Crystal & Case & Theory & Remark & Oxygen-17 quadrupolar coupling C_Q [MHz] \\
\hline
InGaZnO$_{4}$ (amorphous, quench rate = 270 K/ps) & O atom (bonded to 1 Ga and 3 Zn; 3.05 Å from the defect) at an O vacancy holding one H (charge -1; as H on metal; the missing O was bonded to 2 In and 2 Zn; nearest metals Zn at 1.9 Å, In at 2.0 Å, In at 2.5 Å, Zn at 2.8 Å and In at 3.5 Å) & HSE06 on r²SCAN geometries & such values missed their lab check; a learned potential made the glass; metals trap two of the electrons, and in HSE06 such forms are almost never as stable as charge +1; includes a lasting rearrangement of the glass & 2.29 \\